Simulation summary

rhombohedral Pb₃Si₃Sn₂ (space group #160), (0001)-plane biaxial strain: -1% by PBE => strain component in the direction normal to (0001) 0.525 %
Pb5SiC2 (space group P3m1), +1.5% biaxial strain in the (0001) plane by PBEsol => strain component in the direction normal to (0001) -0.645 %
trigonal Cd₂SeTe (space group #156), (0001)-plane biaxial strain: +3% by PBE => strain component in the direction normal to (0001) -2.298 %
trigonal AlGaN₂ (space group #156), (0001)-plane biaxial strain: -1.2% by PBE => strain component in the direction normal to (0001) 0.569 %
hexagonal MoS₄Ta (space group #187), (0001)-plane biaxial strain: +2% by PBE+D3(BJ) => strain component in the direction normal to (0001) -0.465 %
FeCo2 (space group P-6m2), +1.2% biaxial strain in the (0001) plane by PBEsol => strain component in the direction normal to (0001) 0.125 %
rhombohedral BiLi₂NbO₆ (space group #148), (0001)-plane biaxial strain: +1.5% by PBE => strain component in the direction normal to (0001) -1.366 %
Zr3CN (space group R-3), -2% biaxial strain in the (0001) plane by PBEsol => strain component in the direction normal to (0001) 1.440 %
trigonal Mo₃S₅Se₃Ta (space group #156), (0001)-plane biaxial strain: +1% by r2SCAN+D3(BJ) => strain component in the direction normal to (0001) -0.388 %
hexagonal AgGdGe (space group #189), (0001)-plane biaxial strain: -0.8% by PBEsol => strain component in the direction normal to (0001) 0.684 %
hexagonal MoS₂Se₂Ti (space group #187), (0001)-plane biaxial strain: -2% by PBE+D3(BJ) => strain component in the direction normal to (0001) 1.124 %
β-N₄Si₃ (space group #176), (0001)-plane biaxial strain: +1.5% by PBE => strain component in the direction normal to (0001) -0.547 %
trigonal Hf₃Se₈Sn (space group #164), (0001)-plane biaxial strain: -0.8% by PBE+D3(BJ) => strain component in the direction normal to (0001) 0.623 %
trigonal Se₅Ta₂Te₃W₂ (space group #156), (0001)-plane biaxial strain: +4.5% by rev-vdW-DF2 => strain component in the direction normal to (0001) -2.033 %
rhombohedral CHfSiTi (space group #160), (0001)-plane biaxial strain: +4.5% by r2SCAN => strain component in the direction normal to (0001) -4.211 %
trigonal MoS₄Te₄W₃ (space group #156), (0001)-plane biaxial strain: -2% by rev-vdW-DF2 => strain component in the direction normal to (0001) 0.932 %
hexagonal CoGeTi (space group #189), (0001)-plane biaxial strain: +1.5% by PBE => strain component in the direction normal to (0001) -1.817 %
AlB2-type B₂Hf, (0001)-plane biaxial strain: +1.6% by PBEsol => strain component in the direction normal to (0001) -0.901 %
TiNbAlC (space group P-3m1), -1.5% biaxial strain in the (0001) plane by PBE => strain component in the direction normal to (0001) 0.857 %
rhombohedral Hf₃N₅Ti₂ (space group #166), (0001)-plane biaxial strain: -0.75% by PBEsol => strain component in the direction normal to (0001) 0.605 %
InAlP2 (space group R3m), -1% biaxial strain in the (0001) plane by PBE => strain component in the direction normal to (0001) 0.542 %
hexagonal BGaNP (space group #187), (0001)-plane biaxial strain: -1.2% by PBE+D3(BJ) => strain component in the direction normal to (0001) -0.001 %
trigonal N₆Nb₄TaZr (space group #156), (0001)-plane biaxial strain: +1.5% by PBEsol => strain component in the direction normal to (0001) -0.772 %
hexagonal In₄O₄SSe (space group #187), (0001)-plane biaxial strain: +1% by r2SCAN => strain component in the direction normal to (0001) -0.916 %
rhombohedral MgO₂Zn (space group #160), (0001)-plane biaxial strain: -1.2% by PBEsol => strain component in the direction normal to (0001) 0.907 %
NbMo2S3Se3 (space group P3m1), +0.75% biaxial strain in the (0001) plane by r2SCAN+D3(BJ) => strain component in the direction normal to (0001) -0.340 %
H2CoO2 (space group P-3m1), -0.5% biaxial strain in the (0001) plane by r2SCAN+rVV10 => strain component in the direction normal to (0001) 0.435 %
trigonal S₂Se₂TaW (space group #156), (0001)-plane biaxial strain: +1.5% by r2SCAN+rVV10 => strain component in the direction normal to (0001) -0.515 %
rhombohedral GaInSeTe (space group #160), (0001)-plane biaxial strain: +0.5% by PBE+D3(BJ) => strain component in the direction normal to (0001) -0.361 %
α-Ti (space group P63/mmc), -2.4% biaxial strain in the (0001) plane by PBE => strain component in the direction normal to (0001) 1.924 %
CaV2As2 (space group P-3m1), +0.75% biaxial strain in the (0001) plane by PBE => strain component in the direction normal to (0001) -0.469 %
rhombohedral InN₅Sc₂Y₂ (space group #160), (0001)-plane biaxial strain: +1.5% by PBEsol => strain component in the direction normal to (0001) -0.808 %